GFN1-xTB (tight binding) run on tetragonal gallium aluminum arsenide GaAl₂As₃ (space group I-4m2), -1% uniaxial strain parallel to [001] (remark: without LO-TO splitting) finished: maximum zone-center phonon frequency (no LO-TO splitting) = 351 cm^-1